| crystal | system | theory | remark | result |
|---|---|---|---|---|
| CHF3 adsorbed on OH-terminated amorphous SiO2 (4.1 OH nm⁻²) | coverage 0.69 per nm², intact | r²SCAN+rVV10 | this method missed its lab check; one small patch, and a learned potential made the glass; the surface is metastable, as it has a lower form | adsorption energy (negative if bound) -0.42 eV |
| iPrOH adsorbed on Si(100)-(2×1), with one H on each dimer atom | coverage 0.85 per nm², intact | rev-vdW-DF2//r²SCAN+rVV10 | not checked against measurements | adsorption energy (negative if bound) -0.32 eV |
| SiH3Cl adsorbed on OH-terminated amorphous HfO2 (6.7 OH nm⁻²) | coverage 0.84 per nm², intact | rev-vdW-DF2//r²SCAN+rVV10 | not checked against measurements; one small patch, and a learned potential made the glass; at best metastable, as a reacted form is lower in r2SCAN+rVV10 | adsorption energy (negative if bound) -0.45 eV |
| Ti(OiPr)4 adsorbed on amorphous Al2O3 with 7.2 OH per nm² | coverage 0.45 per nm², intact | rev-vdW-DF2//r²SCAN+rVV10 | not checked against measurements; one small patch, and a learned potential made the glass; the surface is metastable, as it has a lower form; a bond of the surface opens | adsorption energy (negative if bound) -1.72 eV |
| AlMe3 adsorbed on Ru(0001), with a full layer of H in fcc hollows | coverage 0.99 per nm², intact | r²SCAN+rVV10 | not checked against measurements; counts from the monomer, though the vapour can be largely dimers | adsorption energy (negative if bound) -0.61 eV |
| hexafluorobutadiene adsorbed on AlN(0001), with NH2 on three in four of the top Al atoms and NH3 on the rest | coverage 1.00 per nm², intact | rev-vdW-DF2//r²SCAN+rVV10 | not checked against measurements; the slab has an unscreened polarization field; at best metastable, as a reacted form is lower in r2SCAN+rVV10 | adsorption energy (negative if bound) -0.37 eV |
| CH3CCH on the (321) surface of molybdenum | - | optB88-vdW//rev-vdW-DF2 | the same calculation in rev-vdW-DF2 missed its lab check | adsorption energy (negative if bound) -3.59 eV; formation energy (against CH4(g) and H2(g)) 1.18 eV |
| SiMe2(NMe2)2 adsorbed on hydroxylated anatase TiO2(001), with 4.7 terminal OH per nm² | coverage 0.78 per nm², intact | HSE06-D3//r²SCAN+rVV10 | not checked against measurements; the real surface's reconstruction is left out; at best metastable, as a reacted form is lower in r2SCAN+rVV10 | adsorption energy (negative if bound) -1.08 eV |